Simulation summary

AM05 gives a substitutional Cu impurity at the Ni site (CuNi) (4-fold site) in Ge4Ni3PtSr2 in C222 (1/9 substitution) a density of states within about 0.4 eV of the Fermi level of 0.553 states/eV per atom.

DFT-HSE06 predicts that AuSn in Pm-3m has a theoretical band gap of 0.00 eV. Experimentally, AuSn (B8_1, P63/mmc) has a band gap of 0 eV (a metal, no gap).

DFT-PBEsol predicts that the (001) Ge2MnVZr2 surface in P-4m2 (film 14.1 angstroms in thickness) has a density of states within about 0.2 eV of the Fermi level of 0.955 states/eV per atom, a spin polarisation near the Fermi level of -0.28 % and a largest spin moment on one atom of 1.974 μB.

BEEF-vdW predicts that ordered K0.5Na0.5RuO3 in C2/c (remark: not the ground state; doubtful: it includes the strain energy of another functional's geometry) has a formation energy of -1.24 eV per atom.

DFT-PBEsol gives a neutral Au-on-In antisite (AuIn) (10-fold site) in Ag4AuIn7 in Amm2 (supercell of 24 atoms) a density of states within about 0.4 eV of the Fermi level of 0.367 states/eV per atom.

PET-OMAD-S (machine-learned potential) gives the (11-20) B4ScV surface in P6/mmm (film 7.6 angstroms in thickness) a surface energy of 3.28 J/m².

DFT-r2SCAN gives RuCo4Si5 in P4/mmm a density of states within about 0.2 eV of the Fermi level of 0.526 states/eV per atom, a shear modulus (Hill average) of 73.55 GPa, a Young's modulus (Hill average) of 201.4 GPa, an elastic constant C11 of 330.9 GPa, an elastic constant C12 of 251.1 GPa and an elastic constant C13 of 173.3 GPa.

DFT-PBEsol gives Cd substituting for Ca in Ba2CaBiO6 in R-3 (1 in 4) a substitution energy of 4.16 eV.

optPBE-vdW gives the (010) surface of Y3GaSe2 in Immm (14.4 Å film) a work function of 3.59 eV.

DFT-HSE06 predicts that the (11-20) ordered InP0.75As0.25 surface in P3m1 (film 4.2 angstroms in thickness) has an ionization potential of 5.96 eV.

r2SCAN+D3(BJ) predicts that Br6CaTh in Pmma has a theoretical smallest direct gap of 2.585 eV.

DFT-PBEsol predicts that FeNb8S9 in R3m (closely spaced dopants) has a density of states within about 0.4 eV of the Fermi level of 0.560 states/eV per atom, a spin polarisation near the Fermi level of -3.22 %, a net spin moment of the cell of 2.383 μB and a largest spin moment on one atom of 2.315 μB.